First-principles data

CrMnFe₆ [R3̄m] by r2SCAN with spin–orbit coupling -> local orbital moment on Mn for spin quantisation along the c axis -0.001 μB, m_orb(Cr) for M ∥ a -0.017 μB, m_orb(Mn) for M ∥ a 0.009 μB
NiMn₂Te₄ [C2/m] by r2SCAN with spin–orbit coupling -> orbital magnetic moment of nickel with spins along [0.49 0 1] 0.069 μB, orbital magnetic moment of manganese with spins along [0.49 0 1] 0.050 μB, orbital magnetic moment of nickel with spins along [−0.57 0 1] 0.053 μB, orbital magnetic moment of manganese with spins along [−0.57 0 1] 0.047 μB
KPbMoF₆ [P3̄1c] by r2SCAN with spin–orbit coupling -> local orbital moment on Mo for spin quantisation along the c axis -0.083 μB, Mo orbital moment for magnetization along [1 1̄ 0] -0.073 μB
TaCoAu [Cmcm] by r2SCAN with spin–orbit coupling -> orbital magnetic moment of tantalum with spins along [0 −0.04 1] -0.009 μB, orbital magnetic moment of cobalt with spins along [0 −0.04 1] 0.075 μB, Ta orbital moment for magnetization along [032] -0.007 μB, Co orbital moment for magnetization along [032] 0.072 μB
PbTcCl₆ [C2/m] by r2SCAN with spin–orbit coupling -> orbital magnetic moment of technetium with spins along the b axis -0.021 μB, orbital magnetic moment of technetium with spins along [1 0 0.61] -0.022 μB
TlSn₂VCl₈ [P1̄] by r2SCAN with spin–orbit coupling -> orbital magnetic moment of vanadium with spins along [1 0.71 −0.54] -0.035 μB, orbital magnetic moment of vanadium with spins along [−0.15 1 0.33] -0.032 μB
Fe₃PdP₄ [Pm] by r2SCAN with spin–orbit coupling -> orbital magnetic moment of palladium with spins along [1 0 0.05] 0.004 μB
TiNbMnCo [P4mm] by r2SCAN with spin–orbit coupling -> m_orb(Ti) for M ∥ a -0.008 μB
Au₂MnAl [P4/mmm] by r2SCAN with spin–orbit coupling -> local orbital moment on Mn for spin quantisation along the c axis -0.008 μB, Mn orbital moment for magnetization along [110] -0.009 μB
Co₂Pt₃Cu [P4/mmm] by r2SCAN with spin–orbit coupling -> local orbital moment on Co for spin quantisation along the c axis 0.097 μB, local orbital moment on Cu for spin quantisation along the c axis -0.004 μB, m_orb(Co) for M ∥ a 0.065 μB, m_orb(Cu) for M ∥ a -0.014 μB
VFe₂Rh [P4/mmm] by r2SCAN with spin–orbit coupling -> local orbital moment on Fe for spin quantisation along the c axis 0.059 μB, local orbital moment on Rh for spin quantisation along the c axis 0.041 μB, m_orb(Fe) for M ∥ a 0.059 μB, m_orb(Rh) for M ∥ a 0.036 μB
Sc₂ZrNi₉ [P6₃/mmc] by r2SCAN with spin–orbit coupling -> local orbital moment on Sc for spin quantisation along the c axis -0.002 μB, local orbital moment on Zr for spin quantisation along the c axis -0.003 μB, m_orb(Sc) for M ∥ a -0.002 μB, m_orb(Zr) for M ∥ a -0.003 μB
MnPd9Ag2 [P4/mmm] by r2SCAN with spin–orbit coupling -> local orbital moment on Mn for spin quantisation along the c axis 0.014 μB, m_orb(Mn) for M ∥ a 0.015 μB
Rb₃FeF₆ [Fm3̄m] by r2SCAN with spin–orbit coupling -> Fe orbital moment for magnetization along [1 1 1̄] 0.011 μB, Fe orbital moment for magnetization along [1 1̄ 0] 0.011 μB
CrCoNi6 [Amm2] by r2SCAN with spin–orbit coupling -> m_orb(Co) for M ∥ a 0.084 μB
SrLa₁₂Co₆ [Im3̄] by r2SCAN with spin–orbit coupling -> orbital magnetic moment of strontium with spins along the b axis 0.003 μB, orbital magnetic moment of cobalt with spins along the b axis 0.037 μB, m_orb(Co) for M ∥ a 0.040 μB
Fe₂Rh₃ [I4/mmm] by r2SCAN with spin–orbit coupling -> local orbital moment on Fe for spin quantisation along the c axis 0.061 μB
TaFeCoPt [Pmmm] by r2SCAN with spin–orbit coupling -> orbital magnetic moment of cobalt with spins along the b axis 0.002 μB, m_orb(Fe) for M ∥ a 0.049 μB, m_orb(Co) for M ∥ a 0.018 μB
LaMn₂As₂ [I4/mmm] by r2SCAN with spin–orbit coupling -> local orbital moment on Mn for spin quantisation along the c axis 0.019 μB, m_orb(Mn) for M ∥ a 0.020 μB
Mn₂Pd₆Cu [Fmmm] by r2SCAN with spin–orbit coupling -> m_orb(Mn) for M ∥ a 0.018 μB, local orbital moment on Mn for spin quantisation along the c axis 0.017 μB
V₃CrRh [C2/m] by r2SCAN with spin–orbit coupling -> orbital magnetic moment of chromium with spins along [−0.21 0 1] -0.003 μB, orbital magnetic moment of chromium with spins along [0.62 0 1] -0.009 μB
ScRu₄ZnGa₂ [P4/mmm] by r2SCAN with spin–orbit coupling -> local orbital moment on Ru for spin quantisation along the c axis 0.054 μB, m_orb(Ru) for M ∥ a 0.056 μB
Sc3Co2Pt [P4/mmm] by r2SCAN with spin–orbit coupling -> Co orbital moment for magnetization along [110] 0.046 μB, Pt orbital moment for magnetization along [110] 0.020 μB
K2MoF6 [P-3m1] by r2SCAN with spin–orbit coupling -> local orbital moment on Mo for spin quantisation along the c axis -0.058 μB, local orbital moment on F for spin quantisation along the c axis 0.002 μB, m_orb(Mo) for M ∥ a -0.147 μB, m_orb(F) for M ∥ a -0.002 μB